Calculated properties

Crystal; Theory; Remark; Result
Si0.5Ge0.5/Si0.9375Sn0.0625 on Si0.5625Ge0.4375(001); HSE06+SOC; -; "electron barrier from the first layer into the second -0.304 eV; hole barrier from the first layer into the second 0.221 eV; calculated first layer's gap 0.979 eV; calculated second layer's gap 0.895 eV"
C2/m TiO(001) on P-3m1 PtSe2(0001); r2SCAN+rVV10; -; "work of separation 1.43 J/m²; shortest distance across 2.46 Å; contact potential -2.13 eV"
V(110) on AlF3(01−12) (rhombohedral trifluoride structure); r2SCAN+rVV10; -; spacing 1.42 Å
In2Se3-oct/PtO2 vdW heterojunction; r2SCAN+rVV10 with HSE06 band edges; this method failed a lab check: barrier for holes; hole barrier from the lower sheet into the upper -1.207 eV
GaN channel with a Zn0.9Ta0.1O0.7N0.3 dielectric; r2SCAN with hybrid band edges; "a learned potential made the glass; this method failed a lab check: barrier for electrons"; electron barrier -0.583 eV
SiO2–Pt3Zr interface; DFT (r2SCAN); a learned potential made the glass; "effective work function 4.509 eV; work function of the parted electrode 4.523 eV; unrelaxed work of separation 0.862 J/m²"
1L-BiOCl/Pb (111); r2SCAN+rVV10; -; "unrelaxed work of separation 0.294 J/m²; spacing 3.344 Å; work function of the contact 3.804 eV; change of vacuum level on adding the sheet 0.525 eV"
W2C (010)/SrN2O6 (111) interface; r2SCAN+rVV10; -; "shortest distance across 1.75 Å; interface dipole -1.14 eV"